Computed values

According to r2SCAN+rVV10, Mo(CO)6 on non-crystalline Si3N4 with surface densities of 4.3 NH2 and 4.3 NH per nm² (associative (non-dissociative) adsorption at 0.86 nm⁻²) (remark: one small patch, and a learned potential made the glass; the surface is metastable, as it has a lower form; at best metastable, as a reacted form is lower in r2SCAN+rVV10) has a surface distortion energy of 0.02 eV, a deformation energy of the adsorbate of 0.02 eV, an interaction term of the adsorption energy, with adsorbate and surface in their deformed geometries of -0.58 eV and an E_ads,nl (nonlocal dispersion part of the adsorption energy) of -0.44 eV.
At the r2SCAN+rVV10 level, MeSH adsorbed on amorphous Al2O3 with 7.2 OH per nm² (associative (non-dissociative) adsorption at 0.90 nm⁻²) (remark: one small patch, and a learned potential made the glass; the surface is metastable, as it has a lower form) shows a surface distortion energy of 0.29 eV, a deformation energy of the adsorbate of 0.01 eV, an interaction term of the adsorption energy, with adsorbate and surface in their deformed geometries of -1.10 eV, an E_ads,nl (nonlocal dispersion part of the adsorption energy) of -0.22 eV, a ΔZPE of adsorption of 0.06 eV and a top harmonic vibrational wavenumber of the adsorbate of 3149 cm⁻¹.
At the r2SCAN+rVV10 level, atomic N adsorbed on bare Si(100), with buckled dimers (p(2×2)) (coverage 0.85 per nm²) shows a surface distortion energy of 0.93 eV, an interaction term of the adsorption energy, with adsorbate and surface in their deformed geometries of -6.20 eV, an E_ads,nl (nonlocal dispersion part of the adsorption energy) of -0.07 eV, a ΔZPE of adsorption of 0.10 eV and a top harmonic vibrational wavenumber of the adsorbate of 1107 cm⁻¹.
At the r2SCAN+rVV10 level, MgCp2 adsorbed on bare C54-TiSi2(001) (associative (non-dissociative) adsorption at 0.64 nm⁻²) (remark: partly dissociated, with a bond stretched by over 18%; the thin slab distorts; the surface is metastable, as it has a lower form) shows a surface distortion energy of 0.22 eV, a deformation energy of the adsorbate of 1.91 eV, an interaction term of the adsorption energy, with adsorbate and surface in their deformed geometries of -3.60 eV and an E_ads,nl (nonlocal dispersion part of the adsorption energy) of -0.65 eV.
According to r2SCAN+rVV10, 2,2,6,6-tetramethyl-3,5-heptanedione (enol) adsorbed on hydroxylated monoclinic HfO2(-111), with 2.3 terminal OH and 2.3 bridging OH per nm² (coverage 0.57 per nm², intact) (remark: at best metastable, as a reacted form is lower in r2SCAN+rVV10) has a surface distortion energy of 0.27 eV, a deformation energy of the adsorbate of 0.16 eV, an interaction term of the adsorption energy, with adsorbate and surface in their deformed geometries of -2.18 eV and an E_ads,nl (nonlocal dispersion part of the adsorption energy) of -0.76 eV.
At the r2SCAN+rVV10 level, AlMe2Cl adsorbed on hydroxylated MgO(111), with 13.1 bridging OH per nm² (coverage 1.09 per nm², intact) shows a surface distortion energy of 0.79 eV, a deformation energy of the adsorbate of 0.85 eV, an interaction term of the adsorption energy, with adsorbate and surface in their deformed geometries of -3.70 eV and an E_ads,nl (nonlocal dispersion part of the adsorption energy) of -0.34 eV.
At the r2SCAN+rVV10 level, HCOOH on clean α-MoO3(010) (associative (non-dissociative) adsorption at 0.77 nm⁻²) shows a surface distortion energy of 0.07 eV, a deformation energy of the adsorbate of 0.02 eV, an interaction term of the adsorption energy, with adsorbate and surface in their deformed geometries of -0.59 eV, an E_ads,nl (nonlocal dispersion part of the adsorption energy) of -0.20 eV, a ΔZPE of adsorption of 0.04 eV and a top harmonic vibrational wavenumber of the adsorbate of 3580 cm⁻¹.
At the r2SCAN+rVV10 level, AlMe2(OiPr) adsorbed on bare Ge(100), with buckled dimers (p(2×2)) (associative (non-dissociative) adsorption at 0.78 nm⁻²) shows a surface distortion energy of 0.24 eV, a deformation energy of the adsorbate of 0.95 eV, an interaction term of the adsorption energy, with adsorbate and surface in their deformed geometries of -3.24 eV and an E_ads,nl (nonlocal dispersion part of the adsorption energy) of -0.46 eV.